Calculated properties

* cubic NbNi(211) surface (space group Fd-3m, cubic), no spin: DFT (r2SCAN) surface formation energy 2.54 J m-2
* monoclinic La2MgO8Sr2 (space group C2/c, monoclinic): DFT (r2SCAN) volume 14.2 Å³/atom
* cubic Re3RuW4 (space group Im-3m, cubic): hybrid DFT (HSE06) (remark: the magnetic order is undecided) max. atomic moment 1.27 μ_B, saturation magnetisation μ_0M_s 0.24 T, energy advantage of parallel spin alignment over the best alternative arrangement 66 meV per magnetic atom
* monoclinic LaNa2S4Sb(10-1) surface (space group C2, monoclinic): r2SCAN+rVV10 surface formation energy 0.62 J m-2
* hexagonal CuInPr (space group P-62m, hexagonal): DFT (r2SCAN) formation enthalpy -0.45 eV atom⁻¹
* monoclinic As4FeMn5 (space group C2/m, monoclinic): DFT (r2SCAN) volume 16.2 Å³/atom
* orthorhombic Li2S3Si (space group Cmc2_1, orthorhombic): r2SCAN+rVV10 volume 19.3 Å³/atom
* trigonal Ag4GeLi5Sb2(10-14) surface (space group P3m1, trigonal): DFT (r2SCAN) surface formation energy 0.65 J m-2
* rhombohedral COTi2 (space group R-3m, rhombohedral): DFT (r2SCAN) density ρ 5.14 g cm⁻³, energy above the lowest-energy combination of other phases -9 meV per atom, cohesive energy of the solid 6.90 eV atom⁻¹, total DOS at the Fermi energy 0.41 per eV per atom
* tetragonal AlInMgTe4 (space group I-4, tetragonal): hybrid DFT (HSE06) calculated lowest direct bandgap 2.38 eV
* tetragonal BaGeLi2Se4(100) surface (space group I-42m, tetragonal): r2SCAN+rVV10 surface formation energy 0.54 J m-2
* rhombohedral AlCCa3MgNO2 (space group R3m, rhombohedral): hybrid DFT (HSE06) calculated lowest direct bandgap 3.31 eV, density ρ 3.16 g cm⁻³, energy above the lowest-energy combination of other phases 99 meV per atom
* CdBe4Te5 (space group P-4m2): hybrid DFT (HSE06) calculated lowest direct bandgap 2.38 eV
* Zn3Sb2Se6 (space group I-43m): DFT (r2SCAN) formation enthalpy -0.58 eV atom⁻¹
* tetragonal Ca4Sn3Tl (space group P4/mmm, tetragonal): DFT (r2SCAN) volume 28.6 Å³/atom
* orthorhombic HfN4TiZn2 (space group Pmn2_1, orthorhombic): DD-RSH-CAM with spin-orbit coupling calculated DD-RSH-CAM E_g(min. direct) − E_g(fundamental) 0.15 eV